Calculated properties

rutile SnO2 (P42/mnm), +1.5% biaxial strain in the (100) plane, other dimensions held
functional: PET-OMat-S+D3(BJ) (machine-learned potential)
total energy per atom referenced to zero strain: 7.130 meV/atom
mean in-plane stress (negative in compression): 5.991 GPa

LiNbO3-type MgTiO₃
functional: optPBE-vdW
E_form: -3.21 eV per atom
experimental value: MgTiO3 (R-3): formation enthalpy -1576.2 kJ/mol, or -3.2672 eV/atom

LiRhGa₂ (Fm3̄m, No. 225)
functional: WC
density of electronic states g(E) within roughly 0.2 eV on either side of the Fermi level: 0.388 states/eV per atom
mean Fermi velocity ⟨vF⟩: 8.168 10⁵ m/s

CoAl2 (I4/mmm)
functional: LDA
density of electronic states g(E) within roughly 0.2 eV on either side of the Fermi level: 0.474 states/eV per atom
mean Fermi velocity ⟨vF⟩: 3.309 10⁵ m/s
Hill shear modulus: 74.73 GPa
Hill Young's modulus EH: 194.3 GPa
elastic stiffness constant C11: 199.2 GPa
elastic stiffness constant C12: 166.4 GPa